DFT results

tetragonal Ca2Rh3NiGa4 (space group P-4m2), neutral native Ca interstitial, cell size N_atoms = 30
functional: HSE
D(E) averaged from about 0.4 eV below to about 0.4 eV above EF: 0.313 states/eV per atom

Sr5Si2As (space group Fmmm), Sb substituting for As, 1 in 4
functional: HISS
D(E) averaged from about 0.4 eV below to about 0.4 eV above EF: 0.246 states/eV per atom

cubic GaSe (space group Fm-3m)
functional: HSE
remark: doubtful
D(E) averaged from about 0.4 eV below to about 0.4 eV above EF: 0.348 states/eV per atom

Cu3SbS4 (space group P-43m), Mg substituting for Cu, 1 in 12
functional: GGA-PBEsol
D(E) averaged from about 0.4 eV below to about 0.4 eV above EF: 0.332 states/eV per atom

monoclinic CaPtAl4 (space group P2_1/m)
functional: WC
D(E) averaged from about 0.4 eV below to about 0.4 eV above EF: 0.320 states/eV per atom

tetragonal Ti2Ta5 (space group I4/mmm)
functional: BEEF-vdW
D(E) averaged from about 0.4 eV below to about 0.4 eV above EF: 1.593 states/eV per atom

monoclinic Ca2ZrSnP4 (space group P2/m)
functional: GAM
D(E) averaged from about 0.4 eV below to about 0.4 eV above EF: 0.245 states/eV per atom

trigonal Al3N2As (space group P3m1), neutral N-site vacancy (site 3 of 4), cell size N_atoms = 36
functional: HSE
D(E) averaged from about 0.4 eV below to about 0.4 eV above EF: 0.144 states/eV per atom